Compound & Symmetry & System & Theory & Remark & Result \\
\hline
KMgSbBr6 & P312 & - & HSE06 & - & ΔE_f -1.3 eV atom⁻¹ \\
Nb3Bi & Pm-3n & Sb substituting for Bi, 1 in 8 & LDA & doubtful: it includes the strain energy of another functional's geometry & substitution energy E_sub -1.2 eV \\
Fe3Pd2 & P4/mmm & - & r2SCAN & - & cell length a 2.741 angstrom; lattice parameter c 17.79 angstrom \\
Cd₇HgS₇Se & R3m, #160 & neutral Se antisite on the S site (site 6 of 7), 48-atom cell, chemical potentials of the pure elements & LDA & doubtful: it includes the strain energy of another functional's geometry & E_f 0.2 eV \\
Zr₃C₂ & Immm, #71 & - & PBEsol & - & compression modulus 169 GPa \\
Nb2W3Mo2 & R-3m & neutral W-on-Mo antisite, 28-atom cell & PBEsol & - & DOS within ~0.4 eV of E_F 0.462 states/eV per atom \\
Ta₉Co₂S₆ & P6̄2m, #189 & - & OFR2 & - & DOS within ~0.4 eV of E_F 0.525 states/eV per atom \\
TiTa₈ & I4/mmm, #139 & (100)-oriented surface, 9.8 Å thick film & r2SCAN+SOC & doubtful: it includes the strain energy of another functional's geometry & γ_surf 2.7 J/m^2 \\
Hg₃STe₂ & Cmc2₁, #36 & - & Stillinger-Weber (force field) & - & min. optical phonon freq. at Γ (imag. as negative) 41.73 1/cm \\
Mo₄SeTe₇ & Cm, #8 & - & rVV10 & - & computed largest energy gap near the Fermi level 0.626 eV; computed highest occupied to lowest unoccupied eigenvalue gap 0.626 eV \\
FeAuZn & P4/nmm, #129 & Fe-site Al, 1/8 substitution & PBEsol & - & DOS within ~0.4 eV of E_F 0.513 states/eV per atom; spin polarisation in the vicinity of the Fermi level -22.92 %; total spin magnetic moment of the cell 15.17 μB; largest atomic spin magnetic moment 2.330 μB \\
La₂ScPd₄Sb₃ & P4̄m2, #115 & - & r2SCAN & - & ΔE_f -1.0 eV atom⁻¹ \\